Ni₅Cu₁₀BN (P3m1) | r2SCAN | density 8.76 g/cm³ | energy above competing phases 89 meV/atom | cohesive energy 4.38 eV/atom | states at Fermi level 0.46 per eV per atom
Sc2B2I (P63/mmc) | r2SCAN | density 5.13 g/cm³ | energy above competing phases 246 meV/atom | cohesive energy 5.05 eV/atom | states at Fermi level 0.38 per eV per atom
RuIr₃Sb₃Te₂S₃ (R3) | r2SCAN+rVV10 | density 9.90 g/cm³ | cohesive energy 4.79 eV/atom
Li₂ZnTi₂₁Se₄₂I (R3) | r2SCAN+rVV10 | density 4.37 g/cm³ | energy above competing phases 34 meV/atom | cohesive energy 4.60 eV/atom | states at Fermi level 0.35 per eV per atom
ordered Hf₀.₅Zr₀.₅O₂ (P2/c) | r2SCAN | density 7.47 g/cm³ | energy above competing phases 34 meV/atom | cohesive energy 7.64 eV/atom
Zr₂VAl₃ (P4/mmm) | r2SCAN | density 4.90 g/cm³ | energy above competing phases 150 meV/atom | cohesive energy 4.85 eV/atom | states at Fermi level 0.72 per eV per atom
Mg₄BeGa₄ (C2/m) | r2SCAN | density 3.94 g/cm³ | energy above competing phases 49 meV/atom | cohesive energy 2.55 eV/atom | states at Fermi level 0.26 per eV per atom
PbY₆Ge₂S₁₄ (P3) | r2SCAN | density 4.41 g/cm³ | energy above competing phases 74 meV/atom | cohesive energy 5.00 eV/atom
Ba₂Ti₃VAs₄O₂ (Cmmm) | r2SCAN | density 5.56 g/cm³ | energy above competing phases -5 meV/atom | cohesive energy 5.08 eV/atom | states at Fermi level 0.12 per eV per atom
PtW₇F₄₈ (Pm) | r2SCAN+rVV10 | density 5.26 g/cm³ | energy above competing phases 1 meV/atom | cohesive energy 4.59 eV/atom
Sr₂CaFeSi₄O₁₂ (C2) | r2SCAN | density 3.87 g/cm³ | energy above competing phases 39 meV/atom | cohesive energy 6.15 eV/atom
Zr₃Au₂N₂ (P6₃/mmc) | r2SCAN | density 10.57 g/cm³ | cohesive energy 6.02 eV/atom | states at Fermi level 0.40 per eV per atom
Sr₂LaTaO₆ (P2₁/c) | r2SCAN | density 6.52 g/cm³ | energy above competing phases 5 meV/atom | cohesive energy 6.62 eV/atom
lead fluoride (Fm3̄m) | r2SCAN | density 7.84 g/cm³ | energy above competing phases -196 meV/atom | cohesive energy 4.08 eV/atom; vs measured: density = 7.79 g/cm³ (fluorite, single crystal, 300 K, X-ray density); PbF2 (phase not stated): cohesive energy = 3.53 eV per atom
Ac₅AgS₄ (P4/mmm) | r2SCAN+rVV10 | density 7.76 g/cm³ | energy above competing phases 51 meV/atom | cohesive energy 5.33 eV/atom | states at Fermi level 0.61 per eV per atom
AgCuCdInS₄ (I4̄) | r2SCAN | density 4.83 g/cm³ | energy above competing phases 56 meV/atom | cohesive energy 3.26 eV/atom | states at Fermi level 0.62 per eV per atom
Sr₄AgO₆ (C2/c) | r2SCAN | density 5.52 g/cm³ | energy above competing phases 61 meV/atom | cohesive energy 4.68 eV/atom
ordered Rb₀.₅K₀.₅LaS₂ (Pnma) | r2SCAN+rVV10 | density 3.72 g/cm³ | energy above competing phases 10 meV/atom | cohesive energy 5.00 eV/atom
Cu₃Sc₅In₂S₁₀ (P2/m) | r2SCAN+rVV10 | density 4.09 g/cm³ | energy above competing phases 43 meV/atom | cohesive energy 4.99 eV/atom
ZnBeTe₂ (I4̄2d) | r2SCAN+rVV10 | density 5.46 g/cm³ | energy above competing phases 6 meV/atom | cohesive energy 3.14 eV/atom
cesium hexafluoroarsenate (R3̄m) | r2SCAN | density 3.76 g/cm³ | energy above competing phases 5 meV/atom | cohesive energy 3.76 eV/atom
layered LiCoO2 (R-3m) | r2SCAN+U | density 5.10 g/cm³ | energy above competing phases -58 meV/atom; vs measured: density = 5.1 g/cm³
MnZr(BO₃)₂ (R3̄) | r2SCAN+U | density 4.20 g/cm³ | energy above competing phases 9 meV/atom
CuReCl₄ (P6₃mc) | r2SCAN+rVV10 | density 5.10 g/cm³ | cohesive energy 3.67 eV/atom
Ba₃Ca₂Si₂N₆ (C2/c) | r2SCAN | density 4.69 g/cm³ | energy above competing phases -35 meV/atom | cohesive energy 4.94 eV/atom
ordered Ba₀.₅Sr₀.₅Si₂ (Pnma) | r2SCAN+rVV10 | density 3.45 g/cm³ | energy above competing phases 7 meV/atom | cohesive energy 4.36 eV/atom
CsRh₃O₆ (C2/m) | r2SCAN | density 6.53 g/cm³ | energy above competing phases 24 meV/atom | cohesive energy 4.51 eV/atom | states at Fermi level 0.20 per eV per atom
Mn2TiO6 (P42/mnm) | r2SCAN | density 4.88 g/cm³ | energy above competing phases 18 meV/atom | cohesive energy 5.56 eV/atom
LiZn₆AlO₈ (Pmn2₁) | r2SCAN+rVV10 | density 5.11 g/cm³ | energy above competing phases 13 meV/atom | cohesive energy 4.38 eV/atom
Zr₁₈O₄N₁₇ (C2/m) | PBEsol | density 6.96 g/cm³ | energy above competing phases 70 meV/atom | states at Fermi level 0.29 per eV per atom
Tl2InTi15O12Te6 (Amm2) | r2SCAN | density 5.90 g/cm³ | energy above competing phases 49 meV/atom | cohesive energy 5.51 eV/atom | states at Fermi level 0.50 per eV per atom
Ti₃C₂Bi₂ (R3̄m) | r2SCAN+D4 | density 8.21 g/cm³ | states at Fermi level 0.351 per eV per atom